First-principles data

WC gives wurtzite BP (remark: doubtful: it includes the strain energy of another functional's geometry) a relative energy vs. the sphalerite-type polymorph of 10.22 meV per atom. rev-vdW-DF2 predicts that BN [P6_3/mmc, #194] has a relative energy vs. the sphalerite-type polymorph of 1770 meV per atom.